DFT results

Within r²SCAN+rVV10, a surface W atom (bonded to H and 10 W, and to C of the adsorbate; level with the adsorbate-free surface's top heavy atom; one of 3 alike) beside reacted Ti(NMe2)4 (split into C8H23N4Ti (on W) and H (on W)) on bare W(110) (coverage 0.88 per nm²) (remark: other products may be lower) is found to have a bond length W-H of 2.15 Å, a shortest bond length W-W of 2.67 Å, a longest bond length W-W of 3.16 Å and a bond length W-C (to the adsorbate) of 2.40 Å.